DFT results

At the hybrid DFT (HSE06) level, ScSe3Ti (space group C2/m) shows a theoretical band-gap energy of 1.07 eV.

According to DFT (r2SCAN), In6AsO12 (space group R-3) has an As–O nearest-neighbor distance of 1.85 Å and an In–O nearest-neighbor distance of 2.06 Å.

At the r2SCAN+rVV10 level, BiBr2O2Pm (space group P4mm) shows a hole effective mass in the ab plane of 1.2 mₑ and a hole effective mass along [001] of 6.9 mₑ.

At the DFT (r2SCAN) level, Ag2CuSr2 (space group C2/m) shows a bare Drude plasma energy of 3.63 eV, a lowest unscreened intraband plasma energy over electric-field directions of 3.30 eV, a lowest plasmon excitation energy of 7.89 eV, a −Re(ε)/Im(ε) at a wavelength of 633 nm of 0.73, a solar absorptance of an opaque sample of 36 % and a T_lum (film thickness 10 nm) of 40 %.

According to DFT (r2SCAN), Mg2RuH6 (space group Fm-3m) has a band gap pressure coefficient of 15.2 meV/GPa, a theoretical bandgap volume deformation potential α_V of -1.23 eV, a theoretical rate of change of the minimum vertical gap with the natural logarithm of volume of -1.23 eV and a hydrostatic bulk modulus of 81.4 GPa.

According to DFT (r2SCAN), Na2Pb(CO3)2 (space group R-3) has an EFG tensor eigenvalue V_zz for C of 3.02 ×10²¹ V/m², an EFG asymmetry parameter η at the C site of 0.00, an EFG tensor eigenvalue V_zz for O of -12.5 ×10²¹ V/m², an EFG asymmetry parameter η at the O site of 0.93, a magnitude of C_Q(O) of 7.75 MHz and a highest O NQR frequency of 2.07 MHz.

At the r2SCAN+U+rVV10 shifted to the HSE06 gap level, Al2Br6I2Mn (space group C2/m) shows a real part of the refractive index for E ∥ b at 589 nm of 1.86, a principal refractive index at 589 nm (axis inclined 13° to c) of 1.90 and a refractive index at 589 nm in a direction 17° from the a axis of 1.97.

According to DFT (r2SCAN), Bi2CdNpO8 (space group Cmmm) has a ⟨q_Bader⟩(Bi) of 2.29 e, a ⟨q_Bader⟩(Cd) of 1.38 e, a ⟨q_Bader⟩(Np) of 2.82 e and a ⟨q_Bader⟩(O) of -1.10 e.